| crystal | symmetry | case | theory | result |
|---|---|---|---|---|
| tetragonal AgSrTeF | P4/nmm, #129 | - | PBEsol | computed max. energy gap near E$_F$ 1.333 eV; computed energy gap between occupied and unoccupied states 1.333 eV |
| FeAuSb4 | P21/c | - | PBEsol | enthalpy of formation -0.07 eV per atom |
| fcc Ni | - | substitutional gallium impurity, 1 out of 27 | r2SCAN | cell parameter a 3.485 Å; mean distance between the dopant and its 12 nearest neighbours 2.475 Å; relative change in mean atomic volume 0.772 % |
| (010)-oriented monoclinic Ca$_5$S$_4$Se surface | C2/m, #12 | film thickness 8.0 Å | PBEsol+D3 | VBM depth below vacuum 4.19 eV |
| tetragonal AlCuTi$_4$ | P4/mmm, #123 | neutral vacancy on the copper sublattice, 24-atom simulation cell | r2SCAN | mean outward NN displacement Δr around the defect -0.045 Å; largest host-atom relaxation distance 0.068 Å |
| ZrPd2O6 | P-31m | (11-20) surface, 10.2 Å film | r2SCAN | surface energy σ 1.76 J m⁻² |
| (001)-oriented monoclinic SnGeO$_4$ surface | C2/m, #12 | film thickness 7.4 Å | HSE12 | computed energy band gap 4.76 eV |
| HgZn2S2Se | R3m | - | Stillinger-Weber (force field) | minimum optical phonon frequency ω$_{min}$ at the Γ point (imaginary modes negative) 58.99 1/cm |